Computed values

| Crystal | Space group | Case | Method | Remark | Isotropic ⁹¹Zr hyperfine coupling a [MHz] |
|---|---|---|---|---|---|
| monoclinic ZrO2 | P21/c | Cl on O's site next to Ta on Zr's site, charge -1, spin 1/2, on the O site with 3 Zr at a mean 2.09 Å, about C1 symmetry, nucleus: Zr with 7 O at 2.07 to 2.30 Å, 3.39 Å from the atom with the most spin | r²SCAN on HSE06 geometries | hardly checked against measurements for such a metal; this charge is never the stable one; the isotropic part is numerically unsure by about 3 MHz; the isotropic part lacks core polarization; in a test radical the isotropic part was over 25% off the all-electron value | -5.53 |
| HZO | Pc | Mg–La complex (Mg_Hf–La_Hf), polar orthorhombic phase, Hf and Zr in alternate (001) planes, charge 0, spin 1/2, about C1 symmetry, nucleus: Zr with 7 O at 2.05 to 2.27 Å, 2.09 Å from the atom with the most spin | PBEsol on HSE06 geometries | a lower, rearranged state exists; the isotropic part is numerically unsure by about 3 MHz; the isotropic part lacks core polarization | 11.0 |
| α-quartz silicon dioxide | - | Zr–Hf complex (Zr_Si–Hf_Si), charge -1, spin 1/2, about C1 symmetry, nucleus: Zr with 4 O at 1.97 to 2.00 Å, part of the defect and with the most spin | DFT-HSE06 | hardly checked against measurements for such a metal; a lower, rearranged state exists; much of the isotropic part may be the PAW potential's error; the isotropic part is numerically unsure by about 3 MHz; the orbital term is left out, and may be large; the isotropic part lacks core polarization | -218 |